Simulation summary

formula	symmetry	functional	remark	net magnetization [μ_B/atom]
SrCd	Pm-3m	r2SCAN	-	0.00
Cu3TaTe3S	R3m	r2SCAN+rVV10	-	0.00
Ba(IO3)2 (barium iodate)	C2/c	HSE06	-	0.00
LiRh	P-6m2	r2SCAN+rVV10	the magnetic order is undecided	0.00
calcium chromium fluoride Ca26CrF54	Immm	r2SCAN	the magnetic order is undecided	0.05
RuGa31Sb8As24	Cm	r2SCAN+rVV10	-	0.00
lanthanum lead oxide La7Pb3O2	Cmmm	r2SCAN	-	0.00
Ho-Pt-Ga compound Ho3Pt2Ga9	Immm	r2SCAN	4f moments left out	0.00
lithium manganese vanadium oxide LiMnVO4	Cmcm	HSE06	-	0.00
lanthanum indium nitride La3InN	Cmcm	r2SCAN	-	0.00
ordered Mg0.5Zn0.5S	P-4m2	r2SCAN	-	0.00
manganese iron silicide MnFe3Si8	P4/mmm	r2SCAN	the magnetic order is undecided	0.10
calcium tin iodide CaSn2I6	R-3m	rev-vdW-DF2	-	0.00
titanium niobium carbide Ti2NbC2	C2/c	PBEsol	-	0.00
V-Al compound V11Al4	P42/mnm	r2SCAN	-	0.00
Co3PbSn5	C2/m	r2SCAN	-	0.22